Computed values

Ca2ThN2 (space group R-3m) | r2SCAN+rVV10 | reflectance difference between polarizations at 1064 nm 36 points
SiC9 (space group Pnnm) | r2SCAN+rVV10 | reflectance difference between polarizations at 1064 nm 62 points
BaCuPH (space group P4/nmm) | r2SCAN+rVV10 | reflectance difference between polarizations at 1064 nm 60 points
LiAgCuAlSe4 (space group I-4) | r2SCAN+rVV10 | reflectance difference between polarizations at 1064 nm 12 points